vanadium in Im-3m, no. 229, interstitial O atom, ground-state site, O–V coordination number 6, oxygen uptake from H₂O with H₂ evolution by RPBE on rescaled r2SCAN geometries (remark: the same calculation in r2SCAN missed its lab check on heats of solution; run without spin, though r2SCAN would give the crystal moments) => energy of solution ΔE_sol (ZPE not included) -1.47 eV, zero-point-corrected dissolution energy (zero-point term from r²SCAN) -1.67 eV